Simulation summary

## Li2MnCl4 (space group I-4)
r2SCAN results
mean atomic volume: 23.5 Å³/atom